DFT results

CdSnZn₂Te₄ in C2/m by LDA → calculated band gap 0.00 eV
Si₃C in R3m, external pressure of 10 GPa by vdW-DF2 → calculated band gap 0.00 eV
MgAg₂GeS₄ in I4̄2m by r2SCAN → calculated band gap 1.31 eV
Ge₂SnS₃Se₃ in P3m1 by HSE06+D3(BJ) → calculated band gap 0.54 eV
CdAsP in I212121 by r²SCAN+rVV10 → calculated band gap 0.82 eV
PbSnSeS in C2/m by PBE0-1/3 → calculated band gap 1.03 eV
K2ZnO2 in Ibam by GW (G0W0@r²SCAN) → calculated band gap 4.12 eV
Zr6CuIn in Pm-3 by HSE12 → calculated band gap 0.00 eV